formula & system & theory & remark & lower limit of log10(uptake rate on oxidized Co / uptake rate on SiOCH) at 150 °C & lower limit of log10(uptake rate on oxidized Co / uptake rate on SiOCH) at 250 °C & lower limit of log10(uptake rate on oxidized Co / uptake rate on SiOCH) at 350 °C & upper bound of the log10 uptake-rate ratio of oxidised Co to SiOCH at 150 °C & upper bound of the log10 uptake-rate ratio of oxidised Co to SiOCH at 250 °C & upper bound of the log10 uptake-rate ratio of oxidised Co to SiOCH at 350 °C \\
\hline
wurtzite CoO(0001) with 5.7 bridging OH per nm² (a model of cobalt's native oxide) versus methylated amorphous SiO2 (a model of SiOCH), with 2.8 Si-CH3 and 1.4 OH per nm² & initial uptake of bis(ethylcyclopentadienyl)ruthenium after the inhibitor aniline (100 Pa; a full layer wherever it stays), precursor at 10 Pa & transition-state theory on HSE06-D3(BJ)//r²SCAN+rVV10 (no better than guessing on published processes) & r2SCAN+rVV10 missed its lab check on sticking probabilities; first steps on ideal surfaces, not a film's selectivity; one patch of a glass that a learned potential made; the limits are for a further step that takes 1 s or no time; the slab may have a lower form; this approach missed its lab check on selectivity; uptake on SiOCH is rough; uptake on oxidised Co is rough & -4.9 & -4.8 & -6.9 & 6.2 & 4.0 & 2.6 \\